Simulation summary

Calculations on AlGaInN3 (#8) (+3% equibiaxial strain in (001)) with PET-OMat-S+D3(BJ) (machine-learned potential) yield a cell volume per atom of 12.9 Å³/atom.
With PET-OMat-S (machine-learned potential), we obtain for Co3PdGeSi3 (#146) a cell volume per atom of 12.1 Å³/atom.
Calculations on TaNbN2 (Pm) (-1% uniaxial strain along [100]) with DFT (PBEsol) yield a cell volume per atom of 11.2 Å³/atom.
With PBE+U, we obtain for Mo2Mn2O7 (#43) a cell volume per atom of 14.1 Å³/atom.